Calculated properties

Formula, Case, Theory, Remark, Quadrupole coupling C_Q of ¹¹⁵In [MHz]
amorphous phase of InGaZnO4 (3 K/ps quench), "In atom (bonded to 5 O; 3.51 Å from the defect) at interstitial H (charge -1; as H on metal; nearest metals Zn at 1.6 Å, Zn at 1.7 Å, Ga at 2.7 Å, In at 2.9 Å and In at 3.3 Å)", LAK on r2SCAN geometries, "such values missed their lab check, which had only other elements; a learned potential made the glass; usually not the lowest form at this charge", -66